[HSEsol] CaMg5Cu2 (No. 71), (010) facet, film thickness 12.3 Å (remark: doubtful): density of states within about 0.2 eV of the Fermi energy = 0.527 states/eV per atom
[r2SCAN+SOC] Mo3GeSi5 (No. 44): density of states within about 0.2 eV of the Fermi energy = 0.071 states/eV per atom
[SevenNet-0 (machine-learned potential)] Y3VPd12 (No. 123), neutral Y antisite on the Pd site (site 2 of 5), 32-atom simulation cell, with respect to the elemental phases: E_form = -0.07 eV
[SG4] TaNb2W3C3 (No. 156): density of states within about 0.4 eV of the Fermi energy = 0.360 states/eV per atom
[r²SCAN] HoRu2Si2 (No. 139): density of states within about 0.2 eV of the Fermi energy = 0.841 states/eV per atom, near-EF spin polarization = -48.24 %, largest on-site spin moment = 3.979 μB; vs measured: ordered moment 9.25 μB (for Ho)
[HSE06] CaRhIrSn2 (No. 129): calculated electronic band gap = 0.00 eV
[PBEsol+DMFT] Na2ScCrSe4 (No. 10): largest persistent d-electron local moment in the paramagnet = 3.267 μB, largest equal-time local magnetic moment of any d shell = 3.458 μB
[PBEsol+SOC] Fe2P2O7 (No. 12): largest on-site spin moment = 3.608 μB, largest magnitude of the atomic orbital moment μL = 0.036 μB
[HSE06] Mg2Cd3STe4 (No. 8), (010) facet, film thickness 4.5 Å: E_vac − E_CBM = 3.06 eV
[vdW-DF-cx] Pb2SnS3, film, in (100) orientation,, ~8 Å thick ({110} of the parent cubic lattice): E_vac − E_CBM = 3.41 eV
[LDA] MnAgIn2Se4 (I-42m), neutral In vacancy, 32-atom cell: density of states within about 0.4 eV of the Fermi energy = 0.177 states/eV per atom, near-EF spin polarization = -39.91 %, net spin magnetic moment per cell = 19.34 μB, largest on-site spin moment = 4.330 μB
[HSE06+D3] PtS2 (No. 166): calculated electronic band gap = 1.65 eV; vs measured: PtS2 (P-3m1): band gap 0.95 eV
[LDA] ZrTiN (No. 59) (remark: doubtful: it includes the strain energy of another functional's geometry): formation energy = -1.56 eV/atom
[PBEsol+DMFT] Sr2CuO3 (No. 71): largest persistent d-electron local moment in the paramagnet = 0.135 μB, largest equal-time local magnetic moment of any d shell = 0.759 μB
[PBEsol] Ti4CN3 (No. 65): density of states within about 0.4 eV of the Fermi energy = 0.357 states/eV per atom
[r²SCAN] Rh3Cu5 (No. 166), neutral Cu monovacancy (site 3 of 3), Rh-rich case, periodic cell with 32 atoms: E_form = 1.33 eV
[r²SCAN] Pb3SnSe4 (No. 2), neutral Sn antisite on the Se site (next to 5 Pb and 1 Sn), 32-atom simulation cell, with respect to the elemental phases (remark: doubtful): E_form = 2.50 eV
[r2SCAN+D3(BJ)] ordered Cd0.25Hg0.75O (No. 6): effective mass of electrons = 1.34 m_e
[PBEsol] SrTaNO2 (No. 6), neutral O monovacancy (site 2 of 6), 30-atom simulation cell, with respect to the elemental phases: E_form = 6.03 eV
[r²SCAN] Cs2K2CdP2 (R-3m), (11-20) surface, 5.8 Å film: E_vac − E_CBM = 1.21 eV
[PBEsol] Cu4ZnCdSn2S8 (No. 5): average volume per atom = 20.1 Å^3/atom
[WC] CsAgCl2 (No. 129), (100) facet, film thickness 7.4 Å: E_vac − E_CBM = 3.00 eV
[PBEsol] Au2Ag7 (No. 189), (10-10) facet, film thickness 6.9 Å: surface energy σ = 1.03 J m-2
[PBEsol+DMFT] Mn2Fe3Co (P3m1): largest persistent d-electron local moment in the paramagnet = 2.468 μB, largest equal-time local magnetic moment of any d shell = 2.963 μB